Compound; Case; Theory; Remark; Result
Ti vacancy in a stack of monoclinic HfO2(001) between TiN(111) electrodes; 6.3×10¹³ cm⁻² in the electrode's outermost atomic plane at interface 1, on a site with bonds to 1 Hf, 3 N and 1 O; DFT (PBEsol); "one site in one model; the defect moves or rebonds away from this site; not checked against measurements"; formation energy at the electrode's Fermi level (against hcp Ti) 2.18 eV
Hf_Mo in Mo(110)/a-Al2O3/Mo(110) (O excess of 6.2 nm⁻²); electrode surface layer at interface 1, local coordination 6×Mo + 3×O, areal concentration 8.9×10¹³ cm⁻²; HSE06 hybrid DFT; "one site in one model; a hybrid's energy for a metal is a doubtful reference; not checked against measurements"; formation energy at the electrode's Fermi level (against hcp Hf and bcc Mo) -2.85 eV